amorphous SiO<sub>2</sub> with an OH coverage of 4.1 nm⁻², etch step (*O)2SiF(OH) + HF(g) + H2O(g) → (*O)SiF2(OH) + *OH + H2O(g) (HF breaking the Si-O back bond, with H2O as the proton's relay), 1.45 nm² cell, Si site starting with one 1.59 Å bond to F and 1.59, 1.61 and 1.63 Å bonds to O by rev-vdW-DF2//r²SCAN+rVV10 (remark: not checked against measurements; one patch of a glass that a learned potential made; one site of one small amorphous model; the reference surface relaxed to a lower form; the surface is metastable, as it has a lower form) → co-adsorption energy of both molecules before reaction (negative if bound) -1.18 eV, reaction energy (from the separated reactants to the separated products) -0.28 eV, reaction energy (from the separated reactants to the separated products, at the best site found) -0.69 eV, reaction energy (from the separated reactants to the adsorbed products, before desorption) -0.94 eV